First-principles data

Compound  Case  Method  Remark  Log10 of the net rate per site in s⁻¹, ignoring competing reactions (250 °C)  Log10 of the net rate per site in s⁻¹, ignoring competing reactions (400 °C)  Log10 of the net rate per site in s⁻¹, ignoring competing reactions (550 °C)
hydroxylated m-HfO2(-111) (2.3 terminal OH/nm², 2.3 bridging OH/nm²)  reaction O-H* + MoO2Cl2 → O-MoO2Cl* + HCl at a full inhibitor layer of (dimethylamino)trimethylsilane (bound by SiMe3(NMe2) + H* → SiC3H9* + C2H7N; 3.1 per nm²), surface cell area 1.31 nm², p = 10 Pa  transition-state theory on rev-vdW-DF2//r2SCAN+rVV10  not checked against measurements; from a constrained structure, not a true saddle; the products lie above the transition state; with estimated vibrations  -13.1  -10.1  -8.2